First-principles data

cleavage of the bond between Al and the N(CH3)2 ligand in Al(N(CH3)2)Cl* yielding AlCl* and N(CH3)2* on Al-terminated γ-TiAl(110) | r²SCAN+rVV10//rev-vdW-DF2 (remark: the same calculation in rev-vdW-DF2 missed its lab check; the slab's lower magnetic state isn't used) | activation energy from the adsorbed reactant 1.00 eV
POF3(ads) → PF3(ads) + O(ads) on the Ru(0001) surface | rev-vdW-DF2 (remark: this method missed its lab check) | activation energy from the adsorbed reactant 0.01 eV | energy of the activated complex relative to the reactant in the gas phase -0.93 eV
the reaction Al(C2H5)(Cp)* → Al(C2H5)* + (Cp)* on Al-terminated θ-CuAl2(001) | rev-vdW-DF2 (remark: this method missed its lab check; a bond is so stretched that an adsorbate may be little more than its pieces; the saddle has no imaginary mode on a rigid slab) | activation energy from the adsorbed reactant 0.03 eV
H scission step BH2OC(CH3)(CHC(CH3)(O))* → BHOC(CH3)(CHC(CH3)(O))* + H* on the (321) facet of Mo | rev-vdW-DF2 (remark: this method missed its lab check) | activation energy from the adsorbed reactant 0.20 eV | energy of the activated complex relative to the reactant in the gas phase -3.35 eV